Simulation summary

Calculations on trigonal Pb2Bi2Se5 in P-3m1, trigonal with DFT (LDA) yield a formation energy per atom of -0.4 eV/atom. With DFT-r2SCAN, we obtain for hexagonal RuCo2Ni in P-6m2, hexagonal (remark: doubtful: it includes the strain energy of another functional's geometry) a formation energy per atom of 0.2 eV/atom. Calculations on tetragonal Ba3ZrSn2O9 in P4/mmm, tetragonal with r2SCAN+rVV10 (remark: doubtful: it includes the strain energy of another functional's geometry) yield a formation energy per atom of -3.0 eV/atom. Calculations on tetragonal SrTlV2F11 in I4/m, tetragonal with PBE+U yield a formation energy per atom of -3.0 eV/atom. With DFT-PBE, we obtain for tetragonal ScNbO4 in P-4m2, tetragonal a formation energy per atom of -2.9 eV/atom. Calculations on rhombohedral Fe2Co4TlGa in R-3m, rhombohedral with DFT-PBE yield a formation energy per atom of 0.1 eV/atom. Calculations on monoclinic PtAu2NiSi4 in Pm, monoclinic with DFT-PBE yield a formation energy per atom of -0.2 eV/atom. With PBE+D3(BJ), we obtain for trigonal GaSb3Se3Te3 in P3m1, trigonal a formation energy per atom of -0.2 eV/atom. With PBE+D3(BJ), we obtain for orthorhombic Na2Se3 in Cmc21, orthorhombic a formation energy per atom of -0.7 eV/atom. Calculations on LuScInN3 in Imm2 with DFT-PBE (remark: doubtful: it includes the strain energy of another functional's geometry) yield a formation energy per atom of -1.1 eV/atom. With PET-OMat-S (machine-learned potential), we obtain for orthorhombic CoPd3Ni2 in Amm2, orthorhombic a formation energy per atom of 0.1 eV/atom. Calculations on trigonal YScGaN3 in P3m1, trigonal with DFT (LDA) yield a formation energy per atom of -1.7 eV/atom. With DFT-r2SCAN, we obtain for InBPAs in Pm (remark: doubtful: it includes the strain energy of another functional's geometry) a formation energy per atom of 0.0 eV/atom. Calculations on tetragonal WGe2 in I4/mmm, tetragonal with r2SCAN+rVV10 (remark: doubtful: it includes the strain energy of another functional's geometry) yield a formation energy per atom of 0.1 eV/atom. Calculations on monoclinic SrCr2B2O7 in C2, monoclinic with PBE+U yield a formation energy per atom of -2.6 eV/atom. Calculations on orthorhombic PdCoSi in Amm2, orthorhombic with PET-OMat-S (machine-learned potential) yield a formation energy per atom of -0.4 eV/atom. With PET-OMAD-S (machine-learned potential), we obtain for Pb3Hf3N8 in Imm2 a formation energy per atom of -0.4 eV/atom. With PBE+U, we obtain for Ca3FeNiO6 in R-3c a formation energy per atom of -2.4 eV/atom. With DFT-r2SCAN, we obtain for rhombohedral La2NP in R-3m, rhombohedral a formation energy per atom of -1.6 eV/atom. Calculations on rhombohedral Hg2AsCl in R3m, rhombohedral with DFT (LDA) yield a formation energy per atom of -0.2 eV/atom. Calculations on orthorhombic ordered In0.5Ga0.5Te0.5Se0.5 in Ima2, orthorhombic with DFT-r2SCAN yield a formation energy per atom of -0.5 eV/atom. Calculations on Ba2LaTaO6 in P4/mmm with DFT-PBE yield a formation energy per atom of -2.9 eV/atom. Calculations on orthorhombic Nb2MoVO8 in Cmm2, orthorhombic with DFT-PBEsol (remark: not the ground state) yield a formation energy per atom of -2.4 eV/atom. Calculations on NaAuCl2 in P3m1 with PBE+SOC yield a formation energy per atom of -0.8 eV/atom.